DFT (r2SCAN) predicts that Co2Sc3Zr2 [C2/m] has a distance between the nearest zirconium and cobalt atoms of 2.53 Å and a distance between the nearest scandium and cobalt atoms of 2.63 Å.

DFT (r2SCAN) gives KMgO9P3 [R3] a distance between the nearest phosphorus and oxygen atoms of 1.48 Å, a distance between the nearest magnesium and oxygen atoms of 2.06 Å and a distance between the nearest potassium and oxygen atoms of 2.80 Å.

r2SCAN+rVV10 gives H2O4SiYb [P21/c] a distance between the nearest hydrogen and oxygen atoms of 1.01 Å, a distance between the nearest silicon and oxygen atoms of 1.61 Å and a distance between the nearest ytterbium and oxygen atoms of 2.33 Å.

r2SCAN+rVV10 predicts that I6Na2NpRb [R3] has a distance between the nearest neptunium and iodine atoms of 3.13 Å, a distance between the nearest sodium and iodine atoms of 3.15 Å and a distance between the nearest rubidium and iodine atoms of 3.52 Å.

r2SCAN+U predicts that Br8Ga2PbU [P2/m] has a distance between the nearest uranium and bromine atoms of 2.72 Å, a distance between the nearest gallium and bromine atoms of 2.86 Å and a distance between the nearest lead and bromine atoms of 3.02 Å.

DFT (r2SCAN) gives CaLa5S8 [I-4] a distance between the nearest calcium and sulfur atoms of 2.89 Å and a distance between the nearest lanthanum and sulfur atoms of 2.92 Å.

DFT (r2SCAN) predicts that KO6TeV [P-31c] has a distance between the nearest vanadium and oxygen atoms of 1.88 Å, a distance between the nearest tellurium and oxygen atoms of 1.93 Å and a distance between the nearest potassium and oxygen atoms of 2.76 Å.

r2SCAN+rVV10 predicts that C16H8Fe3N2O9S2 [P-1] has a distance between the nearest nitrogen and hydrogen atoms of 1.01 Å, a distance between the nearest hydrogen and carbon atoms of 1.08 Å, a distance between the nearest carbon and oxygen atoms of 1.14 Å, a distance between the nearest nitrogen and carbon atoms of 1.35 Å, a distance between the nearest iron and carbon atoms of 1.75 Å and a distance between the nearest iron and sulfur atoms of 2.23 Å.

DFT (r2SCAN) gives CoNi4W [C2/m] a shortest Ni–Ni bond length of 2.48 Å, a distance between the nearest cobalt and nickel atoms of 2.49 Å and a distance between the nearest tungsten and nickel atoms of 2.51 Å.

DFT (r2SCAN) gives ordered AgIn0.5Ga0.5 [R3m] a distance between the nearest silver and gallium atoms of 2.78 Å and a distance between the nearest silver and indium atoms of 2.99 Å.

DFT (r2SCAN) predicts that AgGa4In5 [P4/mmm] has a distance between the nearest silver and indium atoms of 3.04 Å and a distance between the nearest indium and gallium atoms of 3.12 Å.

r2SCAN+rVV10 predicts that Bi3Pt2Sr2 [C2/m] has a distance between the nearest platinum and bismuth atoms of 2.82 Å and a distance between the nearest strontium and platinum atoms of 3.28 Å.

DFT (r2SCAN) predicts that Y2Pt3P [Fmmm] has a distance between the nearest platinum and phosphorus atoms of 2.31 Å and a distance between the nearest yttrium and platinum atoms of 3.05 Å.

DFT (r2SCAN) predicts that La7In3 [Immm] has a shortest La–La bond length of 3.15 Å and a distance between the nearest lanthanum and indium atoms of 3.21 Å.

DFT (r2SCAN) gives CoNi2P [Pnma] a distance between the nearest nickel and phosphorus atoms of 2.21 Å and a distance between the nearest cobalt and phosphorus atoms of 2.28 Å.

DFT (r2SCAN) gives BaInPt2Zn [I-4m2] a distance between the nearest platinum and indium atoms of 2.69 Å, a distance between the nearest platinum and zinc atoms of 2.69 Å and a distance between the nearest barium and platinum atoms of 3.41 Å.